rutile tin dioxide in P4$_2$/mnm, O self-interstitial (O$_{i}$), charge +1, spin 1/2, about C1 symmetry, nucleus: Sn with 6 O at 2.04 to 2.09 Å, 3.41 Å from the atom with the most spin by DD-PBE0 on HSE06 geometries (remark: the isotropic part lacks core polarization) -> isotropic ¹¹⁹Sn hyperfine coupling a -5.11 MHz, axial ¹¹⁹Sn hyperfine coupling b (A∥ = a + 2b) -0.70 MHz